Simulation summary

PBEsol on HSE06 geometries gives the Ge-O pair (Ge_Al–O_N) in wurtzite AlN [P6_3mc] (charge -1, spin 1/2, about C1 symmetry, nucleus: Al with 4 N at 1.85 to 1.90 Å, 3.14 Å from the atom with the most spin) (remark: this charge is never the stable one) an aluminum-27 nuclear quadrupole coupling eQV_zz/h of 3.35 MHz and an integrated spin magnetization in the atom's Voronoi volume of 0.004 electrons.
DD-PBE0 on HSE06 geometries predicts that the Hf-Zr pair (Hf_Al–Zr_Al) in alpha-Al2O3 (charge +1, spin 1/2, about C3 symmetry, nucleus: Al with 6 O at 1.81 to 1.99 Å, 2.93 Å from the atom with the most spin, mean of 3 alike) has an aluminum-27 nuclear quadrupole coupling eQV_zz/h of 2.42 MHz and an integrated spin magnetization in the atom's Voronoi volume of 0.002 electrons.